FeBi₂O₆ (P4₂/mnm), Sn-for-Bi substitution, 1-in-8 replacement
functional: DFT-PBEsol
density of states within about 0.4 eV of the Fermi level: 0.380 states/eV per atom
spin polarisation near the Fermi level: -17.26 %
net spin moment of the cell: 7.94 μB
largest spin moment on one atom: 1.874 μB

Ru₄Ag₂Cu₅Ni (Cm)
functional: DFT-r2SCAN
density of states within about 0.4 eV of the Fermi level: 1.093 states/eV per atom

MnCo₂Ge (Fm3̄m), Li-for-Ge substitution, 1-in-8 replacement
functional: DFT-r2SCAN
density of states within about 0.4 eV of the Fermi level: 0.480 states/eV per atom
spin polarisation near the Fermi level: 42.56 %
net spin moment of the cell: 37.6 μB
largest spin moment on one atom: 3.149 μB

Ca3Ga4Al2 (C2/m), neutral O interstitial, 27-atom cell
functional: DFT-HSE06
density of states within about 0.4 eV of the Fermi level: 0.232 states/eV per atom

Ti₂MnIr₂NiAl₂ (P4̄m2), Pt-for-Ir substitution (site 1 of 2), 1-in-8 replacement
functional: mBEEF
density of states within about 0.4 eV of the Fermi level: 0.361 states/eV per atom

Rh₅Sn₇ (I4mm), neutral Sn-on-Rh antisite defect (10-fold site), calculated in a cell of 36 atoms
functional: r2SCAN+rVV10
density of states within about 0.4 eV of the Fermi level: 0.331 states/eV per atom

Sc₃Pt₇Si₄ (P1̄)
functional: mBEEF
density of states within about 0.4 eV of the Fermi level: 0.417 states/eV per atom

HfTi4C2N3 (R3m), Sn substituting for Ti (site 3 of 4), 1 in 16
functional: DFT (LDA)
density of states within about 0.4 eV of the Fermi level: 0.340 states/eV per atom